First-principles data

DFT-r2SCAN gives Cu at the Σ11 STGB (boundary plane (113), tilt axis [1-10]) in fcc Al (solute in place of Al, solute density per area 7.56 nm⁻²) (remark: the solute changed the boundary's structure) a shortest Cu–Al interatomic distance of 2.57 Å, a nearest-neighbor Cu-Cu distance (shortest) of 2.82 Å and a change in grain boundary normal expansion with respect to the clean boundary of -0.32 Å.

ωB97M-V/SMD//B3LYP-D4 predicts that the aqueous cleavage of the Si-C bond of Si(OH)2-CH2 in the ring Si(OH)2CH2(SiH2CH2) (a cluster model of SiC or SiCO) by HF (with 3 extra explicit water molecules and 1 M etchant, via an associative route) (remark: this method missed its lab check) has a Gibbs free energy of the reactant complex relative to the separated reactants at 25 °C of 24.0 kJ/mol, a ΔG‡(TS1) vs. separated reactants (Si–F formation + H transfer, 25 °C) of 65.9 kJ/mol, a ΔGIM relative to the sum of the isolated reactants (adduct intermediate, T = 25 °C) of 63.6 kJ/mol, a G(TS2) − ΣG(isolated reactants) for Si–C breaking with 2 H transfers at 25 °C of 95.9 kJ/mol and a Gibbs free energy change from the separated reactants to the product complex at 25 °C of -169.4 kJ/mol.

optB88-vdW//rev-vdW-DF2 predicts that the reaction Si2H6* → 2 SiH3* on Si-terminated C54-TiSi2(111) precovered with 3.9 (Cp) per nm² (lateral cell area: 1.82 nm²) (remark: the same calculation in rev-vdW-DF2 missed its lab check on clean surfaces' barriers; the layer has a lower arrangement that the search missed) has an activation barrier relative to the adsorbed reactant of 1.48 eV and an apparent activation barrier, referenced to the gas-phase reactant of 1.02 eV.

r2SCAN+rVV10 gives OH adsorbed on InP(100)-(2×2), ending in P dimers with one H each (not dissociated, surface concentration 0.72E14 cm-2) (remark: a bond of the surface opens) a closest bonding distance of adsorbate O to surface In of 2.20 Å and a largest change in d(O–H) from the free to the adsorbed molecule of 0.008 Å.

r2SCAN on r2SCAN+rVV10 geometries predicts that reacted BuSH (split into C4H9S (on Si) and H (on Si)) on bare NiSi(010), in the setting Pnma, whose b is the shortest axis (coverage 0.89 per nm²) (remark: the thin slab distorts; the surface is metastable, as it has a lower form; other products may be lower) has a work function after adsorption of 4.18 eV.

DFT-HSE06 gives an adatom of N on free-standing monolayer GaS (remark: the same atoms are lower as another defect; such sites, shapes and spins missed their lab check) an elevation of the nitrogen atom above the sheet's outer plane of atoms with charge 0 of 0.28 Å, a Bader charge of the N atom in charge state 0 of -1.24 e, a total spin magnetisation (q = -1) of 0.0 μ_B, a N–S bond length to the nearest neighbor (q = -1) of 1.58 Å, an elevation of the nitrogen atom above the sheet's outer plane of atoms with charge -1 of 0.54 Å and a Bader charge of the N atom in charge state -1 of -1.50 e.

r2SCAN molecular dynamics gives one impact of a neutral 50 eV Ar atom on Si(100)-(2×1):F with one F per dimer Si atom (incident at 75° from the normal, on a line that passes 0.63 Å from F 1.5 Å above the top and 1.83 Å from F 1.5 Å above the top, slab at 0 K) (remark: not checked against measurements; an atom too slow to escape was removed all the same; one trajectory, not a mean) a number of the slab's original bonds that stay broken between surviving atoms after relaxing of 2 and a number of new slab bonds among the atoms that stay, after relaxing of 2.

DD-PBE0 gives F on O's site in amorphous In-Ga-Zn oxide (In:Ga:Zn = 3:2:1) (at an O site originally bonded to Ga at 1.89 Å, Zn at 1.94 Å, In at 2.18 Å, In at 2.49 Å) (remark: a learned potential made the glass; not checked against measurements; one site in one model) a Fermi level, counted upwards from the conduction band minimum, at which the ion takes two electrons and parts into a neutral O vacancy and a distant ion (charge +1) of 0.48 eV.

DFT-HSE06 predicts that Ga substituting for Al neighboring Hf substituting for Al in theta-Al2O3 (charge 0, spin 1/2, on the Al site with 4 O at a mean 1.77 Å and the Al site with 6 O at a mean 1.93 Å, about C1 symmetry, nucleus: O with 2 Al at 1.76 to 1.80 Å and 1 Ga at 1.87 Å, 3.24 Å from the atom with the most spin) (remark: this charge is never the stable one) has an a_iso(¹⁷O) of -145 MHz, a ¹⁷O dipolar hyperfine coupling T (A∥ = a_iso + 2T) of -15.9 MHz, a ¹⁷O CQ of 4.27 MHz, a ηQ of 0.45, an integrated spin magnetization in the atom's Voronoi volume of 0.113 electrons and an atomic s spin population ρs (PAW sphere) of 0.016 electrons.

r2SCAN+rVV10 gives the band of the antisymmetric Mo-O stretch of O bonded to Ir and Mo (one mode per cell) at the reacting site before the step MoO2Cl* → MoO2* + Cl* (earlier: MoO2Cl2 dissociates at its bond to Cl) on bare Ir(111) surface (A_cell = 1.0 nm²) an average bond length for the stretching mode of 1.770 Å and a longitudinal interatomic force constant (Cartesian IFC) of the bond of 30.4 eV/Å².

DFT-PBEsol predicts that cubic CoFe (space group Pm-3m) (under [110] uniaxial tensile stress) (remark: past the first instability in PBEsol) has a magnetic moment per 2-atom cell at 15% tensile strain of 4.46 μ_B, a magnetic moment per 2-atom cell at 17.5% tensile strain of 4.46 μ_B, a magnetic moment per 2-atom cell at 20% tensile strain of 4.47 μ_B, a magnetic moment per 2-atom cell at 22.5% tensile strain of 4.48 μ_B, a magnetic moment per 2-atom cell at 25% tensile strain of 4.48 μ_B and a magnetic moment per 2-atom cell at 27.5% tensile strain of 4.46 μ_B.

optB88-vdW//rev-vdW-DF2 gives the reaction Ru(EtCp)(dmpd)* → Ru(EtCp)* + dmpd* on Ru(10-15) precovered with 5.9 NH per nm² (1.69 nm² cell, dmpd: 2,4-dimethylpentadienyl) (remark: the same calculation in rev-vdW-DF2 missed its lab check on clean surfaces' barriers; the layer rearranges into a higher form than its reference, and a lower one may exist; the search may have missed a lower arrangement of the layer) an activation barrier relative to the adsorbed reactant of 0.71 eV and an apparent activation barrier, referenced to the gas-phase reactant of -1.45 eV.

HSE06 on r2SCAN geometries predicts that an O atom (bonded to 3 In and 1 Zn; 3.68 Å from the defect) at interstitial H (charge -1; as a hydroxyl; nearest metals Zn at 2.5 Å, Zn at 2.6 Å, Zn at 2.6 Å, In at 2.7 Å and In at 2.8 Å) in amorphous InZnO_x (In/Zn = 2/1) (remark: such values missed their lab check; a learned potential made the glass; it may ionize in a larger cell; metals trap two of the electrons, and in HSE06 such forms are almost never as stable as charge +1) has a nuclear quadrupole coupling constant C_Q of ¹⁷O of -2.15 MHz.

r2SCAN+rVV10 predicts that a Ti atom (in F2HOTi; bonded to 2 F and O, and to 2 O of the surface) of the adsorbed product of the step O-TiF3* + H2O → O-TiF2(OH)* + HF (earlier: TiF4 binds at O-H and loses F as HF) on hydroxyl-covered anatase TiO2(001) with a terminal OH density of 4.7 × 10¹⁴ cm⁻² (surface concentration Γ = 0.78 nm⁻²) (remark: the real surface's full reconstruction is left out; the product may have lower forms) has a shortest Ti–F bond of 1.76 Å, a longest Ti–F bond length of 1.82 Å, a Ti–O bond length of 1.93 Å, a closest Ti–O contact distance to the surface of 1.80 Å, a maximum Ti–O bond distance to the substrate of 2.00 Å and a height above the topmost non-hydrogen atom of the adsorbate-free surface of 1.0 Å.

DLPNO-CCSD(T)/CBS//B3LYP-D4 plus ωB97M-V/SMD solvation predicts that aqueous Si-O scission with F⁻ as the etching species (Si(OSiH3)F2-OSiH3 cluster for SiO2) (with 1 more explicit water and 1 M etchant, adduct-forming associative path) (remark: this method missed its lab check; in ωB97M-V/SMD it lies below a neighboring minimum, so is no barrier from that side; with so few waters the separated reactants lie too high, so the etchant seems too reactive) has a free energy of the second transition state (formation of the Si–O bond) relative to the isolated reactants at 25 °C of -20.1 kJ/mol.

DFT-r2SCAN gives Ge substituting for Si neighboring P substituting for Si in β-Si3N4 (space group P6_3/m) (total magnetic moment 1 μB for q = 0 and 0 μB for q = -1, metastable configuration at q = 0) (remark: one charge is never the lowest (negative U); it has rearranged away from the named sites; one vibration describes it poorly; such values missed their lab check) a Huang–Rhys factor S for relaxation in charge state 0 from the geometry of charge state -1 of 25, an effective harmonic phonon energy of the q = 0 potential energy curve in the 0/-1 configuration coordinate diagram of 64 meV, a Huang–Rhys factor S for relaxation in charge state -1 from the geometry of charge state 0 of 64, an effective harmonic phonon energy of the q = -1 potential energy curve in the 0/-1 configuration coordinate diagram of 44 meV and a luminescence band width at 0 K for capture of a hole by the defect with charge -1 of 0.43 eV.

PBE0-D3(BJ)/SMD//B3LYP-D4 predicts that Si-O scission of Si(C(CH3)3)(OH)2-OSiH3 by H3PO4, aqueous phase, low-k or silane-monolayer cluster model (explicit solvation by 3 further H2O, 1 mol dm⁻³ etchant, associative mechanism as an alternative to the lowest route found) (remark: this method missed its lab check) has a Gibbs free energy of activation ΔG‡ at 25 °C for the greatest climb from the reactants or any previously reached minimum of 97.6 kJ/mol.

r2SCAN+rVV10 predicts that Ga:ZrO2 in the antipolar Pbca phase, 12.5 cation% Ga, with compensating V_O on 3.12% of O sites (0% biaxial strain relative to the polar phase's (111) plane, lowest-energy orientation for this phase, one Zr28Ga4O62 SQS cell) has an average effective coordination number of Ga of 5.6, a mean bond distance of Ga to its bonded neighbours of 2.018 Å, an average effective coordination number of Zr of 6.6, a mean bond distance of Zr to its bonded neighbours of 2.142 Å, an average effective coordination number of O of 3.3 and a mean bond distance of O to its bonded neighbours of 2.125 Å.

LAK on r2SCAN geometries predicts that a Zn atom (bonded to 4 O; 3.41 Å from the defect) at an O vacancy (charge 0; the missing O was bonded to 1 In and 3 Zn; nearest metals Zn at 1.5 Å, Zn at 1.7 Å, Zn at 1.8 Å, In at 2.8 Å and In at 2.9 Å) in amorphous InZnO_x (In/Zn = 1/2) (remark: such values missed their lab check; a learned potential made the glass; the sign means little, as η is near 1) has a QCC C_Q for Zn-67 of -11.4 MHz.

HSE06 on r2SCAN geometries predicts that an additional Pb atom in organosilicate glass (SiCOH) with a 25% fraction of CH2 bridging groups (charge state 0, averaged over the lowest-energy site in each cell) (remark: not checked against measurements; the glass is a bond-switching model) has a solution energy referenced to the isolated Pb atom of -0.56 eV.

TASK gives a Ge vacancy near the interface of pseudomorphic Ge on Si(001) (3.6 Å from interface 1 into the Ge, bonded to 4 Ge atoms) (remark: one site in one model; shallow levels aren't counted) a stable defect charge at EF − EV = 0, with EV that of Ge of -1 e and a q(EF = EC), Ge of -2 e.

HSE06 on r2SCAN geometries predicts that an O atom (bonded to 3 Ga; 3.61 Å from the defect) at interstitial H (charge +1; as a hydroxyl; nearest metals Ga at 2.4 Å, Ga at 2.6 Å, Ga at 2.9 Å, Ga at 2.9 Å and In at 3.1 Å) in amorphous InGaO_x (In/Ga = 1/5) (remark: such values missed their lab check; a learned potential made the glass; includes a lasting rearrangement of the glass) has a nuclear quadrupole coupling constant C_Q of ¹⁷O of 4.00 MHz.

harmonic transition-state theory on r2SCAN+rVV10//rev-vdW-DF2 predicts that the reaction RuF5* → RuF4* + F* on Al-terminated RuAl(100) precovered with 2.8 CH3CH(CH2)CH3 per nm² (1.07 nm² cell) (remark: the same calculation in rev-vdW-DF2 missed its lab check on clean surfaces' barriers; any barrier to entering the layer is left out; may be too fast, as any rise to the separated fragments isn't counted) has a log10 of the reactive sticking probability at 300 °C, assuming no blocking by the layer of 0.0.

G0W0@ωB97X-D3(BJ)//ωB97X-D3(BJ) predicts that gaseous SnMe2(tBu) (name: (tert-butyl)dimethyltin) (remark: not checked against measurements) has an ionization energy of occupied level 13, counted from the highest, degenerate levels grouped of 15.0 eV, an ionization energy of occupied level 14, counted from the highest, degenerate levels grouped of 15.8 eV, an ionization energy of occupied level 15, counted from the highest, degenerate levels grouped of 18.0 eV, an ionization energy of occupied level 16, counted from the highest, degenerate levels grouped of 21.8 eV, an ionization energy of occupied level 17, counted from the highest, degenerate levels grouped of 22.2 eV and an ionization energy of occupied level 18, counted from the highest, degenerate levels grouped of 25.1 eV.